Simulation summary

monoclinic HfO2 (P21/c), Lu_Hf-Y_Hf by PBE0 => pairing energy for (Lu_Hf–Y_Hf)^× from Lu_Hf^× + Y_Hf^× (> 0 is attractive) 1.09 eV, pairing energy for (Lu_Hf–Y_Hf)′′ from Lu_Hf′ + Y_Hf′ (> 0 is attractive) -0.19 eV